Computed values

compound; symmetry; functional; volume per atom [Å³/atom]
Hg5SeTe4; #8; r²SCAN; 34.3
Ta2NiPtSi2; #115; r²SCAN; 16.3